PBEsol gives Se_O (next to 2 Ta) in tetragonal Nb₄TaSr₂O₉ (P4/mmm) (on 1 of 18 sublattice sites) a density of states within about 0.4 eV of the Fermi level of 0.240 states/eV per atom.

vdW-DF-cx gives Te_Br in orthorhombic Zr₂BrCl₅ (Amm2) (on 1 of 4 sublattice sites) (remark: doubtful: it includes the strain energy of another functional's geometry) a substitution energy of 1.28 eV.

MS-B86bl gives Zn_Mn in orthorhombic HMnOCl (Cmc2₁) (on 1 of 8 sublattice sites) (remark: doubtful: it includes the strain energy of another functional's geometry) a substitution energy of 0.75 eV.

SevenNet-0 (machine-learned potential) predicts that orthorhombic LaBa₂O₃ (Immm) has a lowest optical phonon at the zone centre (negative if imaginary) of -129.3 cm⁻¹.

r²SCAN+D3(BJ) predicts that a 2D sheet of trigonal CdI₂ (P3̄m1) (N = 4 layers) has a cleavage energy of 0.20 J/m².

PBEsol predicts that Hf substituting for V in VPt4 (C2/m) (1 in 6) has a substitution energy of -1.57 eV.

rev-vdW-DF2 predicts that tetragonal BiAu₂Y₂(100) (P4/mbm) (7.9 Å slab) has a theoretical band gap of 0.00 eV.

r2SCAN predicts that a neutral Se vacancy (next to 3 Cu and 1 Mn) in Cu6MnWSe8 (P-4m2) (32-atom cell) has a mean outward shift of the defect site's first shell of neighbours of 0.454 Å and a largest shift of a host atom of 0.625 Å.

r2SCAN predicts that the (001) surface of HfMoGe (Pnma) (16.5 Å film) has a density of states within about 0.2 eV of the Fermi level of 0.505 states/eV per atom.

PET-MAD-S 1.6 (machine-learned potential) predicts that Hgᵢ[0] in monoclinic Zn₃HgCd₂S₆ (Pm) (24-atom supercell, elemental reference states) has a formation energy of 2.84 eV.

PBEsol predicts that LaNi9In2 (P4/mbm) has a magnetic moment of 0.10 μB per atom.

LDA gives orthorhombic PbCl₂(001) (19.9 Å slab) (remark: doubtful: it includes the strain energy of another functional's geometry) a surface energy of 0.43 J/m².

DD-RSH-CAM predicts that Rbᵢ[0] in trigonal RbGeSbBr₆ (P312) (supercell of 27 atoms) (remark: doubtful: the cell's symmetry or starting geometry may have kept it from a lower structure) has a theoretical widest gap near the Fermi level of 2.232 eV, a theoretical gap between filled and empty levels of 2.232 eV and a largest spin moment on one atom of 0.554 μB.

r2SCAN predicts that trigonal Ag₂SrTe₂(101̄1) (P3̄m1) (10.6 Å slab) has a surface energy of 0.22 J/m².

r2SCAN predicts that Ru substituting for Ir (12-fold site) in Ir3Ge (I4/mcm) (16.7% Ru) has a density of states within about 0.4 eV of the Fermi level of 0.785 states/eV per atom.

PBEsol predicts that hexagonal Al₆IrSi₂(101̄0) (P6̄2m) (17.3 Å slab) has a surface energy of 1.05 J/m².

HSE12s gives trigonal Cu₃Ag₂Co (P3̄m1) a theoretical band gap of 0.00 eV.

HSE06 predicts that Cu_In[0] in tetragonal In₂CuAsTe₂ (I4̄m2) (supercell of 30 atoms) has a theoretical widest gap near the Fermi level of 0.558 eV and a theoretical gap between filled and empty levels of 0.000 eV.

r²SCAN+D3(BJ)-ATM gives V_H[0] (site 3 of 3) in triclinic NaBH₃ (P1̄) (60-atom supercell, elemental reference states) (remark: doubtful: it includes the strain energy of another functional's geometry) a formation energy of 1.82 eV.

r²SCAN+rVV10 gives Nb_W (next to 6 Te) in trigonal V₂W₂S₅Te₃ (P3m1) (on 1 of 6 sublattice sites) a density of states within about 0.4 eV of the Fermi level of 0.360 states/eV per atom, a spin polarisation near the Fermi level of -4.76 %, a net spin moment of the cell of 5.864 μB and a largest spin moment on one atom of 1.105 μB.

PBEsol gives tetragonal KRb₄F₅ (I4/m) (remark: doubtful) a hole mass (harmonic mean over directions) of 2.659 m_e.

HSE06 predicts that Ba2LaPd4Sn3 (P-4m2) has a density of states within about 0.4 eV of the Fermi level of 0.481 states/eV per atom.

PBEsol gives Cr_Mo in A15 SnMo₃ (on 1 of 24 sublattice sites) a density of states within about 0.4 eV of the Fermi level of 0.599 states/eV per atom.

r²SCAN+SOC predicts that Bᵢ[0] in tetragonal Ir₄Y₂GeSi₃ (P4̄m2) (30-atom supercell, elemental reference states) (remark: doubtful: it includes the strain energy of another functional's geometry) has a formation energy of 1.42 eV.